According to a mean-field microkinetic model on rev-vdW-DF2 (worse than guessing on published processes), thermal ALD of TiAl on Al-terminated γ-TiAl(110) from Ti(N(CH3)2)4, then AlH3(N(CH3)3) (doses: 10 Pa for 2 s then 100 Pa for 10 s, with 5 s purges) (remark: this model missed its lab check; the model has no sink for the precursor's carbon, so any that stays limits growth; some by-products' volatility is assumed; saturation is unsure, as dense layers rebuild the surface; no growth of TiAl, with solid AlN favoured; that may be false, as this functional puts deposition too far uphill; the co-reactant alone keeps depositing its own metal; a gap in growth may be false, as a full layer can jam in the model) has a net growth per cycle (GPC) of Al at 400 °C of 0.00 atoms/nm² and a net growth per cycle (GPC) of Ti at 400 °C of 0.00 atoms/nm².